First-principles data

r2SCAN+rVV10 gives Cmcm Pd3S(001) on Imma MgB7(011) a shortest interatomic distance across the interface of 2.10 Å and an interfacial dipole energy of -0.261 eV.
r2SCAN+rVV10 predicts that P6/mmm AlB2(0001) on P42/mnm SnO2(100) has a shortest interatomic distance across the interface of 1.79 Å and an interfacial dipole energy of -2.24 eV.
r2SCAN+rVV10 gives tetragonal W5Si3 (100) on a zircon-type CaCrO4 (110) substrate a shortest interatomic distance across the interface of 1.95 Å and an interfacial dipole energy of -1.04 eV.
r2SCAN+rVV10 gives hexagonal Ho (10-10) on a hexagonal AlN (11-20) substrate, fit 4 a shortest interatomic distance across the interface of 2.29 Å and an interfacial dipole energy of -0.00862 eV.
r2SCAN+rVV10 predicts that fcc Au (111) on a tetragonal MgF2 (100) substrate has a shortest interatomic distance across the interface of 2.85 Å and an interfacial dipole energy of -0.0282 eV.
r2SCAN+rVV10 gives Fm-3m Co2FeAl(110) on F-43m BeS(110) a shortest interatomic distance across the interface of 2.25 Å and an interfacial dipole energy of 0.281 eV.
r2SCAN+rVV10 gives cubic ZrN (100) on a rock-salt KF (100) substrate a shortest interatomic distance across the interface of 2.35 Å and an interfacial dipole energy of 2.34 eV.
r2SCAN+rVV10 gives orthorhombic TiGe2 (010) on a cubic SrS (100) substrate a shortest interatomic distance across the interface of 2.57 Å and an interfacial dipole energy of 1.90 eV.
r2SCAN+rVV10 predicts that body-centered tetragonal In (110) on a cubic RbI (100) substrate, fit 2 has a shortest interatomic distance across the interface of 3.39 Å and an interfacial dipole energy of 0.595 eV.
r2SCAN+rVV10 gives rutile RuO2 (100) on a fluorite ThO2 (110) substrate a shortest interatomic distance across the interface of 1.92 Å and an interfacial dipole energy of 2.37 eV.
r2SCAN+rVV10 gives delafossite PtCoO2 (0001) on a tetragonal SnF4 (001) substrate a shortest interatomic distance across the interface of 2.02 Å and an interfacial dipole energy of -2.14 eV.
r2SCAN+rVV10 predicts that fcc Pt (100) on an orthorhombic PbCl2 (100) substrate has a shortest interatomic distance across the interface of 2.34 Å and an interfacial dipole energy of -0.339 eV.
r2SCAN+rVV10 gives Fd-3m TiW(100) [bcc (100)] on Fm-3m CdF2(111), fit 2 a shortest interatomic distance across the interface of 1.87 Å and an interfacial dipole energy of -0.929 eV.
r2SCAN+rVV10 gives monoclinic Pt6Si5 (001) on a hexagonal GaS (0001) substrate a shortest interatomic distance across the interface of 2.35 Å and an interfacial dipole energy of 1.06 eV.
r2SCAN+rVV10 predicts that rhombohedral HgIn (10-14) on a cubic SrS (100) substrate, fit 2 has a shortest interatomic distance across the interface of 2.77 Å and an interfacial dipole energy of 1.30 eV.
r2SCAN+rVV10 gives P-62m Pt2Ge(10-10) on F-43m BeS(100) a shortest interatomic distance across the interface of 2.25 Å and an interfacial dipole energy of 0.0102 eV.
r2SCAN+rVV10 gives CrB-type NiB (110) on a tetragonal WO3 (001) substrate a shortest interatomic distance across the interface of 1.40 Å and an interfacial dipole energy of -1.58 eV.
r2SCAN+rVV10 gives hexagonal NbN (10-11) on a cubic MgAl2O4 (110) substrate, fit 2 a shortest interatomic distance across the interface of 1.96 Å and an interfacial dipole energy of 0.422 eV.
r2SCAN+rVV10 gives hexagonal PtSb (10-11) on a rock-salt MgO (100) substrate, fit 2 a shortest interatomic distance across the interface of 2.25 Å and an interfacial dipole energy of 1.35 eV.
r2SCAN+rVV10 predicts that tetragonal SnF4 (001) on a chalcopyrite CuAlTe2 (001) substrate, fit 2 has a shortest interatomic distance across the interface of 1.66 Å and an interfacial dipole energy of 2.45 eV.
r2SCAN+rVV10 predicts that P42/mnm RuO2(100) on P42/mnm MgTa2O6(100) has a shortest interatomic distance across the interface of 1.90 Å and an interfacial dipole energy of -0.806 eV.
r2SCAN+rVV10 predicts that R-3m PtCoO2(0001) on R-3c Ga2O3(0001) has a shortest interatomic distance across the interface of 2.21 Å and an interfacial dipole energy of 1.58 eV.
r2SCAN+rVV10 predicts that Fm-3m Ir(111) on P63mc InN(0001)B, fit 2 has a shortest interatomic distance across the interface of 2.07 Å and an interfacial dipole energy of 0.387 eV.
r2SCAN+rVV10 gives Fm-3m SrF2(111) on Fd-3m C(110) a shortest interatomic distance across the interface of 1.45 Å.
r2SCAN+rVV10 predicts that Fm-3m Pt(100) on Pmc21 AlGaN2(100) [wurtzite (11-20)], fit 4 has a shortest interatomic distance across the interface of 2.08 Å and an interfacial dipole energy of 1.22 eV.
r2SCAN+rVV10 predicts that hexagonal YCu5 (10-10) on an orthorhombic ZnSb (001) substrate has a shortest interatomic distance across the interface of 2.32 Å and an interfacial dipole energy of -0.835 eV.
r2SCAN+rVV10 gives Fm-3m Au(100) on Fd-3m ZnGa2O4(100) a shortest interatomic distance across the interface of 2.23 Å and an interfacial dipole energy of -0.640 eV.
r2SCAN+rVV10 gives hexagonal Zr (10-10) on an orthorhombic AlGaN2 (010) [wurtzite (10-10)] substrate a shortest interatomic distance across the interface of 2.04 Å and an interfacial dipole energy of -0.736 eV.
r2SCAN+rVV10 gives CsCl-type PrCd (110) on an orthorhombic Sb2S3 (100) substrate a shortest interatomic distance across the interface of 2.67 Å and an interfacial dipole energy of -0.856 eV.
r2SCAN+rVV10 predicts that L12 VRh3 (100) on an orthorhombic AlGaN2 (100) [wurtzite (11-20)] substrate has a shortest interatomic distance across the interface of 1.87 Å and an interfacial dipole energy of 0.637 eV.
r2SCAN+rVV10 predicts that hexagonal Zr3Al3C5 (0001) on a hexagonal ZnO (11-20) substrate, fit 3 has a shortest interatomic distance across the interface of 1.80 Å and an interfacial dipole energy of -1.76 eV.
r2SCAN+rVV10 gives hcp Lu (0001) on a fluorite CaF2 (111) substrate a shortest interatomic distance across the interface of 2.13 Å and an interfacial dipole energy of 1.70 eV.